First-principles data

Compound, Symmetry, Case, Theory, Remark, Result, measured
GeC7, "P-43m, #215", "neutral missing C atom (VC) (next to 3 C and 1 Ge), germanium-rich, 32 atoms/cell", RPBE, doubtful: it includes the strain energy of another functional's geometry, formation enthalpy -0.23 eV, -
InGaSe2, R3m, -, PBE+D3(BJ), -, reciprocal of the direction-averaged inverse hole effective mass 0.120 m0; shear modulus (VRH average) 17.51 GPa; E_VRH 43.71 GPa; second-order elastic constant C11 75.40 GPa; second-order elastic constant C12 21.63 GPa, -
ordered GaSe0.5S0.5, -, "neutral missing Se atom (VSe) in a sheet, cell size N_atoms = 36", DFT-r2SCAN, -, out-of-plane distance between the outermost atoms 4.908 Å; average outward displacement of the defect's nearest neighbors -0.277 Å; maximum change in position of a host atom 0.339 Å, -
SnS, "Pnma, #62", -, rVV10, doubtful: it includes the strain energy of another functional's geometry, formation energy from the elements -0.58 eV/atom, formation enthalpy = -100 kJ/mol (298 K)
Y2O2Te, "I4/mmm, #139", "substitutional Pb impurity at the Y site (PbY), Pb doping level: 25%", WC, -, calculated widest band gap in the vicinity of the Fermi level 1.094 eV; calculated E_gap (HOMO-LUMO) 0.000 eV, -
Ru3OsB8, "Amm2, #38", "neutral antisite B on the Ru sublattice (BRu) (site 2 of 2), cell size N_atoms = 36", DFT-r2SCAN, -, DOS near EF (about ±0.4 eV) 0.212 states/eV per atom, -
marcasite-type RuAs2, "Pnnm, #58", "neutral antisite As on the Ru sublattice (AsRu), ruthenium-rich, 24 atoms/cell", DFT-PBEsol, -, formation enthalpy 4.49 eV, -
LiF, "I4/mmm, #139", "substitutional Cd impurity at the Li site (CdLi), biaxial ε∥ = +0.5% on (001), doping level 1/16", DFT-PBE, -, net μ_spin per cell 1 Bohr magnetons; largest atomic spin magnetic moment 0.172 Bohr magnetons, -
Zn2PBr, "R3m, #160", "two-dimensional crystal, 4L", DFT-r2SCAN, doubtful, E_vac − E_VBM 3.91 eV, -
Mo2S2SeTe, "Pm, #6", "two-dimensional crystal, layer number N = 1", PBE+D3(BJ), -, energy of cleavage 0.63 J/m^2, -
HfSSe, "P3m1, #156", "two-dimensional crystal, layer number N = 1", PBE+D3(BJ), -, CBM depth below vacuum 5.00 eV, -
LaYH2O4, Pm, "neutral H interstitial, 32-atom cell, from the pure elements", MACE-MPA-0 (machine-learned potential), -, formation enthalpy 1.75 eV, -
Sc4GeTe7, "P-3m1, #164", "substitutional I impurity at the Te site (ITe) (site 4 of 4), 1 of 21 replaced", r2SCAN+rVV10, -, unit-cell parameter a 4.150 Å; length of lattice vector c 23.92 Å; average distance from the dopant site to its 6 nearest neighbors 3.179 Å; lattice volume change on a per-atom basis 0.398 %, -
ZnCdMgO3, "P3m1, #156", -, MACE-MPA-0 (machine-learned potential), -, second-order elastic constant C44 26.10 GPa, -
Zr2NiP, P21/m, "(010) surface, 7.3 Å film", DFT (LDA), -, work function φ 3.87 eV, -
HfTiGe2Si2, F222, "(110) surface, 4.4 Å film", DFT-PBE, -, ⟨dNN⟩ 2.494 Å; slab thickness between the outermost nuclei 2.994 Å; minimum interatomic distance 2.455 Å, -